Relaxed structures from a DFT study of the gas-phase insertion AlH(CH3)2 + SiHCl → Al(SiH2Cl)(CH3)2

They can include metastable forms and fragments. Learned potentials proposed many of the starting structures.

The reactants' complex (1 Al, 2 C, 1 Cl, 8 H and 1 Si atoms, singlet), relaxed in ωB97X-D3(BJ):
13
pbc="F F F"
Al -0.621 -0.051 -0.588
C 1.305 -0.524 0.322
H 1.575 0.358 0.919
H 1.418 -0.252 -0.759
H 2.117 -1.262 0.409
C -0.875 1.819 -0.116
H -0.75 1.997 0.964
H -0.157 2.467 -0.647
H -1.885 2.166 -0.394
H -0.801 -0.692 -2.014
Si -0.003 -1.716 1.333
H -1.342 -1.012 0.658
Cl 0.018 -3.298 -0.088
